| crystal | space group | case | method | remark | result |
|---|---|---|---|---|---|
| HfZrO4 | Pc, no. 7 | Mg-Ta pair (Mg_{Hf}–Ta_{Hf}), polar orthorhombic phase, Hf and Zr in alternate (001) planes, charge 0, spin 1/2, about C1 symmetry, nucleus: Hf with 7 O at 2.02 to 2.27 Å, 2.27 Å from the atom with the most spin | r²SCAN on HSE06 geometries | - | spin density integrated over the atom's Voronoi cell -0.012 electrons |
| 4H-SiC | - | Al-F pair (Al_{Si}–F_{C}), 4H polytype, charge +1, spin 1/2, on the hexagonal site of Si and the quasi-cubic site of C, about Cs symmetry, nucleus: F with 1 Si at 1.77 Å and 1 Al at 1.95 Å, part of the defect, 2.48 Å from the atom with the most spin | PBEsol on HSE06 geometries | this charge is never the stable one | spin density integrated over the atom's Voronoi cell 0.113 electrons |
| Si2N2O | Cmc2_1, no. 36 | Si-site Cr, charge -1, spin 3/2, about C1 symmetry, nucleus: Si with 1 O at 1.63 Å and 3 N at 1.67 to 1.74 Å, 3.06 Å from the atom with the most spin | DFT-HSE06 | - | spin density integrated over the atom's Voronoi cell 0.008 electrons; s contribution to the site's PAW-sphere spin magnetisation 0.002 electrons; PAW-sphere p spin population of the atom 0.004 electrons; integrated d spin density inside the atomic PAW sphere 0.002 electrons |
| diamond cubic Si | Fd-3m, no. 227 | Zn-Ni pair (Zn_{Si}–Ni_{i}), charge 0, spin 1, about C3v symmetry, nucleus: Si with 4 Si at 2.34 to 2.37 Å and 1 Ni at 2.59 Å, 2.59 Å from the atom with the most spin, mean of 3 alike | r²SCAN on HSE06 geometries | the ground state is unsure | spin density integrated over the atom's Voronoi cell 0.000 electrons |
| monoclinic HfO2 | P21/c | F on O's site next to Nb on Hf's site, charge -1, spin 1/2, on the O site with 3 Hf at a mean 2.08 Å, about C1 symmetry, nucleus: Hf with 7 O at 2.08 to 2.25 Å, 3.21 Å from the atom with the most spin | PBEsol on HSE06 geometries | this charge is never the stable one | spin density integrated over the atom's Voronoi cell -0.015 electrons |
| wurtzite AlN | - | Ti-Y pair (Ti_{Al}–Y_{Al}), charge -1, spin 1, about Cs symmetry, nucleus: Al with 4 N at 1.81 to 1.92 Å, 3.32 Å from the atom with the most spin, mean of 2 alike | PBEsol on HSE06 geometries | - | spin density integrated over the atom's Voronoi cell 0.014 electrons |
| alpha-Al2O3 | R-3c | Zr on Al's site next to Zr on Al's site, charge -1, spin 1/2, about Ci symmetry, nucleus: Zr with 6 O at 2.07 to 2.23 Å, part of the defect and with the most spin, mean of 2 alike | DD-PBE0 on HSE06 geometries | - | spin density integrated over the atom's Voronoi cell 0.335 electrons |
| β-Si3N4 | - | C-Hf pair (C_{Si}–Hf_{Si}), charge -1, spin 1/2, about Cs symmetry, nucleus: Si with 4 N at 1.73 to 1.78 Å, 2.89 Å from the atom with the most spin, mean of 2 alike | r²SCAN on HSE06 geometries | - | spin density integrated over the atom's Voronoi cell 0.024 electrons |
| ZB GaAs | - | Ga-site Ta, charge +1, spin 1/2, about D2d symmetry, nucleus: Ga with 4 As at 2.44 to 2.48 Å, 4.05 Å from the atom with the most spin, mean of 8 alike | DD-PBE0 on HSE06 geometries | - | spin density integrated over the atom's Voronoi cell 0.017 electrons |
| baddeleyite (ZrO2) | - | N-Sc pair (N_{O}–Sc_{Zr}), charge -1, spin 1/2, on the O site with 4 Zr at a mean 2.21 Å, about C1 symmetry, nucleus: Zr with 6 O at 2.09 to 2.25 Å and 1 N at 2.21 Å, 2.21 Å from the atom with the most spin | DFT-HSE06 | this charge is never the stable one | spin density integrated over the atom's Voronoi cell -0.008 electrons; s contribution to the site's PAW-sphere spin magnetisation -0.003 electrons; PAW-sphere p spin population of the atom -0.001 electrons; integrated d spin density inside the atomic PAW sphere -0.008 electrons |
| hexagonal La2O3 | P-3m1 | F on O's site next to Ge on La's site, charge +1, spin 1/2, on the O site with 6 La at a mean 2.73 Å, about Cs symmetry, nucleus: F with 5 La at 2.54 to 2.91 Å, part of the defect, 3.3 Å from the atom with the most spin | PBEsol on HSE06 geometries | this charge is never the stable one | spin density integrated over the atom's Voronoi cell 0.015 electrons |
| zinc blende SiGe | - | Si-site Hg, an ordered alloy, charge +1, spin 3/2, about Td symmetry, nucleus: Ge with 3 Si at 2.38 Å and 1 Hg at 2.59 Å, 2.59 Å from the atom with the most spin, mean of 4 alike | DD-PBE0 on HSE06 geometries | the ground state is unsure; probably depends on the cell's size; sensitive to the k-mesh | spin density integrated over the atom's Voronoi cell 0.207 electrons |
| HfSiO4 | I41/amd | Y on Hf's site next to interstitial H, charge +1, spin 1/2, about C1 symmetry, nucleus: Si with 4 O at 1.60 to 1.68 Å, 1.68 Å from the atom with the most spin | r²SCAN on HSE06 geometries | - | spin density integrated over the atom's Voronoi cell -0.010 electrons |
| α-quartz SiO2 | - | Al-Sn pair (Al_{Si}–Sn_{Si}), charge 0, spin 1/2, about C1 symmetry, nucleus: Si with 4 O at 1.61 to 1.62 Å, 3.68 Å from the atom with the most spin | DFT-HSE06 | HSE06, which gave the structure, may spread the hole too far | spin density integrated over the atom's Voronoi cell -0.001 electrons; s contribution to the site's PAW-sphere spin magnetisation -0.001 electrons; PAW-sphere p spin population of the atom -0.001 electrons; integrated d spin density inside the atomic PAW sphere 0.002 electrons |
| cassiterite (SnO2) | - | Sn-site Zn, charge 0, spin 1, about C2v symmetry, nucleus: Sn with 6 O at 2.03 to 2.08 Å, 3.59 Å from the atom with the most spin, mean of 4 alike | r²SCAN on HSE06 geometries | a lower, rearranged state exists | spin density integrated over the atom's Voronoi cell -0.001 electrons |
| wurtzite GaN | P6_3mc, no. 186 | As-Fe pair (As_{N}–Fe_{Ga}), charge +2, spin 5/2, about Cs symmetry, nucleus: Fe with 3 N at 1.91 Å and 1 As at 2.32 Å, part of the defect and with the most spin | PBEsol on HSE06 geometries | a state with opposed spins is lower; not HSE06's ground state; not a gapped ground state in this method | spin density integrated over the atom's Voronoi cell 3.147 electrons |